Computed values

[r²SCAN] NbN(110) surface in #109, 5.1 Å thick film: average nearest-neighbour interatomic distance = 2.115 Å, film thickness measured between the outermost atomic centers = 4.015 Å, minimum distance between any two atoms = 2.092 Å
[GGA-PBE] ordered W0.5Mo0.5Si2(010) surface in #65, 15.8 Å thick film: average nearest-neighbour interatomic distance = 2.575 Å, film thickness measured between the outermost atomic centers = 14.25 Å, minimum distance between any two atoms = 2.519 Å
[GGA-PBE] ordered W0.25Mo0.75(0001) surface in #166, 4.6 Å thick film: average nearest-neighbour interatomic distance = 2.479 Å, film thickness measured between the outermost atomic centers = 3.155 Å, minimum distance between any two atoms = 2.415 Å
[GGA-PBEsol] TiMo(010) surface in #65, 13.9 Å thick film: average nearest-neighbour interatomic distance = 2.641 Å, film thickness measured between the outermost atomic centers = 11.54 Å, minimum distance between any two atoms = 2.639 Å